DFT results

GGA-PBE gives NiO (Fm-3m) (remark: not the ground state) a density of electronic states g(E) within roughly 0.2 eV on either side of the Fermi level of 0.710 states/eV per atom, an average Fermi velocity of 3.422 10⁵ m/s, a spin polarisation of the electronic states near the Fermi level of -6.35 % and a largest local magnetic moment (spin contribution) of 1.211 μ_B. Measurements on NiO (Fm-3m) find an ordered moment of 2 μB (for Ni, bulk).
DFT-LDA gives Al substituting for Fe in LaFe4P12 (Im-3) (12.5% Al) (remark: doubtful) a density of electronic states g(E) within roughly 0.4 eV on either side of the Fermi level of 0.149 states/eV per atom.
r²SCAN predicts that α-F2Pb(0 1 0) surface (Pnma) (slab thickness = 5.8 Å) (remark: doubtful: it includes the strain energy of another functional's geometry) has a specific surface energy of 0.42 J/m².
GGA-PBEsol gives zincblende InP (F-43m) a formation enthalpy of -0.22 eV atom⁻¹. When InP (F-43m) is measured, the formation enthalpy is -22 kcal/mol (sphalerite, 298 K).
GGA-PBE gives the Li_i⁰ defect in C (R-3m) (36-atom simulation cell, with respect to the elemental phases) (remark: doubtful: it includes the strain energy of another functional's geometry) a defect formation enthalpy ΔH_f of -0.33 eV.
GGA-PBE predicts that the Sc_Al defect in AgAlS2 (P3m1) (site fraction 1/9) (remark: doubtful: it includes the strain energy of another functional's geometry) has a substitution energy of -1.80 eV.
PET-OMat-S (machine-learned potential) gives Al3Ga2InP6 (Cm) a volume of 21.7 A^3/atom.
PBE+D3(BJ) gives a 2D slab of α-O5V2 (Pmmn) (thickness of 2 layers) an IP of 8.81 eV.
TPSS gives the Ta_Mo defect (site 4 of 4) in IrMo4Pt3 (Pmm2) (x_Ta = 25%) (remark: doubtful: the average over energy may be far from the value at the Fermi level itself, and can even change the other way) a density of electronic states g(E) within roughly 0.4 eV on either side of the Fermi level of 0.625 states/eV per atom.
DFT-LDA predicts that ordered Hf0.5Ti0.5N(1 1 0) surface (P4/mmm) (slab thickness = 6.5 Å) has an E_vac − E_F of 2.76 eV.
GGA-PBEsol predicts that TiW(0 0 1) surface (P2_1/m) (slab thickness = 20.5 Å) has a specific surface energy of 2.52 J/m².
GGA-PBEsol predicts that Ru2TiW(1 1 0) surface (P4/mmm) (slab thickness = 6.3 Å) has a density of electronic states g(E) within roughly 0.2 eV on either side of the Fermi level of 0.741 states/eV per atom.